[HSE06] BaBi2ZrO6 [R-3], at 4.5 GPa: calculated minimum direct energy gap = 3.910 eV